DFT results

- Gd2Pd2Pb (P4/mbm): DFT-r2SCAN elastic constant (C11) 131 GPa, elastic constant (C12) 65.4 GPa, elastic constant (C13) 69.7 GPa, elastic constant (C33) 117 GPa, elastic constant (C44) 35.1 GPa, elastic constant (C66) 34.7 GPa
- MgPdAgIn (F-43m): DFT-r2SCAN elastic constant (C11) 119 GPa, elastic constant (C12) 93.1 GPa, elastic constant (C44) 60.5 GPa
- La3Cu2Al3 (Cmcm): DFT-r2SCAN elastic constant (C44) 12.5 GPa, elastic constant (C55) 41.5 GPa, elastic constant (C66) 25.2 GPa
- CaRhCu (Imma): DFT-r2SCAN elastic constant (C11) 141 GPa, elastic constant (C12) 71.7 GPa, elastic constant (C13) 85.4 GPa, elastic constant (C22) 191 GPa, elastic constant (C23) 83.8 GPa, elastic constant (C33) 147 GPa
- Ba4Ge2Te5Se3 (P1): r2SCAN+rVV10 elastic constant (C45) 0.0 GPa, elastic constant (C46) 0.1 GPa, elastic constant (C56) -2.1 GPa
- Zn(BF4)2 (C2/c): r2SCAN+rVV10 elastic constant (C11) 43.6 GPa, elastic constant (C12) 18.5 GPa, elastic constant (C13) 11.9 GPa, elastic constant (C22) 12.6 GPa, elastic constant (C23) 6.3 GPa, elastic constant (C33) 21.9 GPa
- C20H8CoN6S8 (P-1): r2SCAN+rVV10 elastic constant (C45) -3.5 GPa, elastic constant (C46) -2.5 GPa, elastic constant (C56) 2.5 GPa
- KHC4O4F2 (Pbcm): r2SCAN+rVV10 elastic constant (C11) 30.3 GPa, elastic constant (C12) 22.7 GPa, elastic constant (C13) 17.7 GPa, elastic constant (C22) 32.6 GPa, elastic constant (C23) 14.9 GPa, elastic constant (C33) 46.9 GPa
- CuMnIn4Se8 (R3m): r2SCAN+rVV10 elastic constant (C11) 105 GPa, elastic constant (C12) 53.4 GPa, elastic constant (C13) 43.0 GPa, elastic constant (C33) 106 GPa, elastic constant (C44) 15.5 GPa, elastic constant (C14) 11.6 GPa
- Ca3Si8P14 (P21/c): DFT-r2SCAN elastic constant (C46) -8.1 GPa
- BaIn2Ga (Amm2): DFT-r2SCAN (remark: elastically unstable) elastic constant (C44) 20.0 GPa, elastic constant (C55) -31.3 GPa, elastic constant (C66) 14.1 GPa
- InRuO4 (P21/c): DFT-r2SCAN elastic constant (C11) 272 GPa, elastic constant (C12) 166 GPa, elastic constant (C13) 142 GPa, elastic constant (C22) 249 GPa, elastic constant (C23) 176 GPa, elastic constant (C33) 354 GPa
- DyNi4As2 (P42/mnm): DFT-r2SCAN elastic constant (C11) 225 GPa, elastic constant (C12) 121 GPa, elastic constant (C13) 128 GPa, elastic constant (C33) 263 GPa, elastic constant (C44) 81.8 GPa, elastic constant (C66) 80.8 GPa
- BaAu3Si2 (C2/m): DFT-r2SCAN elastic constant (C11) 95.8 GPa, elastic constant (C12) 37.6 GPa, elastic constant (C13) 64.3 GPa, elastic constant (C22) 140 GPa, elastic constant (C23) 77.4 GPa, elastic constant (C33) 159 GPa
- YPt7 (Fm-3m): DFT-r2SCAN elastic constant (C11) 279 GPa, elastic constant (C12) 194 GPa, elastic constant (C44) 74.8 GPa
- Y2CuAuGe2 (P3m1): DFT-r2SCAN elastic constant (C11) 191 GPa, elastic constant (C12) 79.5 GPa, elastic constant (C13) 70.2 GPa, elastic constant (C33) 98.9 GPa, elastic constant (C44) 65.0 GPa, elastic constant (C14) 6.3 GPa
- Y8PtTe4S3 (R-3m): r2SCAN+rVV10 elastic constant (C11) 128 GPa, elastic constant (C12) 40.6 GPa, elastic constant (C13) 52.9 GPa, elastic constant (C33) 120 GPa, elastic constant (C44) 56.0 GPa, elastic constant (C14) -21.7 GPa
- Mg3ZrAu2 (Pmc21): DFT-r2SCAN elastic constant (C44) 22.3 GPa, elastic constant (C55) 23.4 GPa, elastic constant (C66) 35.6 GPa
- Cu3Au4In (I4/mmm): DFT-r2SCAN elastic constant (C11) 182 GPa, elastic constant (C12) 103 GPa, elastic constant (C13) 138 GPa, elastic constant (C33) 149 GPa, elastic constant (C44) 48.5 GPa, elastic constant (C66) 8.3 GPa
- C4H12CoO9 (Cc): r2SCAN+U+rVV10 elastic constant (C11) 51.3 GPa, elastic constant (C12) 18.0 GPa, elastic constant (C13) 17.5 GPa, elastic constant (C22) 38.3 GPa, elastic constant (C23) 16.9 GPa, elastic constant (C33) 36.2 GPa
- Hf4GaC2 (Cmcm): DFT-r2SCAN elastic constant (C11) 338 GPa, elastic constant (C12) 116 GPa, elastic constant (C13) 95.2 GPa, elastic constant (C22) 289 GPa, elastic constant (C23) 114 GPa, elastic constant (C33) 304 GPa
- C13H9BF2N2S (Cc): r2SCAN+rVV10 elastic constant (C46) 2.0 GPa
- BiSnF7 (P21/c): DFT-r2SCAN elastic constant (C11) 76.9 GPa, elastic constant (C12) 21.8 GPa, elastic constant (C13) 37.8 GPa, elastic constant (C22) 51.4 GPa, elastic constant (C23) 34.8 GPa, elastic constant (C33) 87.0 GPa
- NbPd (P4/mmm): DFT-r2SCAN elastic constant (C11) 361 GPa, elastic constant (C12) 102 GPa, elastic constant (C13) 148 GPa, elastic constant (C33) 328 GPa, elastic constant (C44) 115 GPa, elastic constant (C66) 16.4 GPa